According to vdW-DF-cx, BiSeCl [P63mc] has a lowest zone-center optical phonon frequency (negative if imaginary) of 24.59 1/cm.

According to r²SCAN, ilmenite-type ZnTiO3 [R-3] has a lowest zone-center optical phonon frequency (negative if imaginary) of 138.1 1/cm, a mean phonon thermal conductivity κ_ph at a temperature of 300 K of 6.480 W/m-K, a lattice thermal conductivity perpendicular to the c axis at room temperature of 6.842 W/m-K, a c-axis lattice thermal conductivity at room temperature of 5.757 W/m-K and an average lattice thermal conductivity of the isotopically pure crystal at room temperature of 6.538 W/m-K.

According to GGA-PBEsol, Rb2ThPbSeS3 [Pm] has a lowest zone-center optical phonon frequency (negative if imaginary) of 43.15 1/cm, an average electronic part of the relative permittivity of 5.744 and a static refractive index n(0) averaged over directions of 2.397.

According to rVV10, GeAsSe [Pnna] (+3% biaxial strain in the (001) plane) has a lowest zone-center optical phonon frequency (negative if imaginary) of 27.05 1/cm.

At the HSE level, Li3AsSe3S [Cm] (on the lattice of Li3SbSe3S) shows a lowest zone-center optical phonon frequency (negative if imaginary) of 67.54 1/cm.

At the r²SCAN level, ordered PtSi0.5Ge1.5 [P3m1] shows a lowest zone-center optical phonon frequency (negative if imaginary) of 19.40 1/cm.

At the HISS level, Mg3Nb2O8 [C2/m] (-3% uniaxial strain along [001]) shows a lowest zone-center optical phonon frequency (negative if imaginary) of 127.7 1/cm.

According to MACE-MPA-0 (machine-learned potential), Ag2Ga2SeSTe2 [C2] (+0.5% biaxial strain in the (001) plane) has a lowest zone-center optical phonon frequency (negative if imaginary) of 25.05 1/cm.